DFT results

crystal	symmetry	case	method	result
rhombohedral LaAlO$_3$	R$\bar{3}$c, rhombohedral	$\mathrm{Pt_{La}}$ center	r²SCAN	nearest-neighbour Pt–O distance, charge state +3 1.98 Å; off-center displacement of Pt (charge state +3) 0.86 Å; nearest-neighbour Pt–O distance, charge state +1 1.92 Å; off-center displacement of Pt (charge state +1) 0.91 Å; nearest-neighbour Pt–O distance, charge state 0 2.07 Å; off-center displacement of Pt (charge state 0) 0.87 Å
ferroelectric LiTaO$_3$	R3c, rhombohedral	$\mathrm{Pt_{Li}}$ center	DD-RSH-CAM	nearest-neighbour Pt–O distance, charge state -1 2.00 Å; off-center displacement of Pt (charge state -1) 0.84 Å